Computed values

bare (111)B face of GaAs reconstructed with 2×2 periodicity, neutral Ge atom on Ga's site, 1.66 nm² supercell
functional: r²SCAN+rVV10
remark: this method missed its lab check; includes a rearrangement of the surface
segregation energy, 6th atomic layer → 2nd atomic layer (negative = favourable): -0.30 eV